tetragonal IrNi2Ge in P4/mmm, No. 123, neutral hydrogen at an interstitial site, 32-atom cell by DFT (PBEsol) => density of states within about 0.4 eV of the Fermi level 0.803 states/eV per atom
MgTi2C in R-3m, (11-20) surface, 6.1 Å film by AM05 => density of states within about 0.2 eV of the Fermi level 1.017 states/eV per atom
trigonal Hf3Zr2SSe9 in P3m1, No. 156, neutral zirconium on the hafnium site (site 1 of 3), 45-atom cell, from the pure elements by vdW-DF3-opt2 (remark: doubtful: it includes the strain energy of another functional's geometry) => formation energy 0.0 eV
hexagonal Mg4Pd2GaAl in P-6m2, No. 187, gold-for-palladium substitution (next to 3 Al and 8 Mg), 1 in 8 by AM05 (remark: doubtful) => density of states within about 0.4 eV of the Fermi level 0.260 states/eV per atom
tetragonal RhCo(0 0 1) surface in I4_1/amd, No. 141, 12.9 Å film by HSE12s => magnetic moment 1.7 μB/atom
orthorhombic Ba2LaO3(0 0 1) surface in Immm, No. 71, 11.5 Å film by rev-vdW-DF2 (remark: doubtful: it includes the strain energy of another functional's geometry) => surface energy 0.6 J/m2
monoclinic ScCoTiSi2 in C2/m, No. 12, neutral silicon monovacancy (3-fold site), 30-atom cell, from the pure elements by PET-OMat-S (machine-learned potential) => formation energy 3.1 eV
triclinic Cs2Al2P2O9 in P-1, No. 2, neutral aluminum monovacancy, 45-atom cell by r2SCAN meta-GGA => mean outward shift of the defect site's first shell of neighbours 0.378 Å, largest shift of a host atom 0.635 Å
monoclinic ZrSnSe4 in P2/m, No. 10, nanosheet, 2 layers by r²SCAN+rVV10 => density of states within about 0.2 eV of the Fermi level 0.171 states/eV per atom
cubic Nb6RuPd in Pm-3, No. 200 by DFT (PBEsol) => volume 17 Å³/atom
TiTaMoIr, slab cut parallel to the (110) plane, about 9 Å thick by HSE06 hybrid DFT => calculated band gap 0.0 eV
orthorhombic EuZnIn in Imm2, No. 44 by HSE06 hybrid DFT => formation energy -0.4 eV/atom
Nb2Se, W substituting for Nb (13-fold site) in a sheet, 1 in 16 by r2SCAN meta-GGA => lattice constant a 3.383 Å, height between the outermost atoms 7.232 Å, mean distance from the doped site to its 13 nearest neighbours 2.978 Å, change in area per atom -0.536 %
monoclinic thallium(III) selenide (Tl2Se3) in C2/c, No. 15, (0 1 0) surface, 12.6 Å film by HSE06 hybrid DFT => calculated smallest direct gap 1.454 eV
VPd6Cu5 in Cmmm, (010) surface, 5.8 Å film by HSE06 hybrid DFT => work function 4.5 eV
tetragonal Ba3In2O4S2 in I4/mmm, No. 139, neutral sulfur monovacancy, 33-atom cell, from the pure elements by DFT (PBEsol) => formation energy 2.3 eV